[r²SCAN-L] TiAl3-type Pd3In (I4/mmm): density of states N(E) averaged over approximately EF ± 0.4 eV = 0.522 states/eV per atom